{"compound": "bare (0001) face of beta-Si3N4", "system": "surface N atom (bonded to 2 Si, and to Si of the adsorbate; 0.3 Å below the adsorbate-free surface's top heavy atom) beside intact adsorbed SiHCl3, θ = 0.67 nm⁻²", "method": "HSE06 ΔSCF on r²SCAN+rVV10 geometries", "remark": "its lab check passed, but had no case like this; the surface is metastable, as it has a lower form; at best metastable, as a reacted form is lower", "core-level N 1s binding energy (from the vacuum level of the adsorbate-free surface, calibrated to one measured line) [eV]": 403.94, "core-level N 1s binding-energy shift (relative to the substrate's own line) [eV]": 1.28}